Crystal & Space group & System & Functional & Result \\
\hline
Cu2InGaS4 & I-4 & - & PBE & unit-cell parameter a 5.471 angstrom; lattice constant c 10.95 angstrom \\
Zr$_{3}$WTiC$_{5}$ & R3m & W$_\text{Zr}^{0}$ (site 2 of 3), 30-atom host supercell & r²SCAN & average nearest-neighbor outward relaxation at the defect site -0.087 angstrom \\